DFT results

crystal; case; theory; remark; energy to detach one atom as an isolated adatom [eV]
supported cluster of 4 iron atoms on bare β-Si3N4(0001); minimum-energy configuration found, non-reacted with the surface; PBEsol; "the same calculation in r2SCAN+rVV10 missed its lab check; an atom lies within the surface; includes a change of depth between the clusters; the surface is metastable, as it has a lower form"; 0.02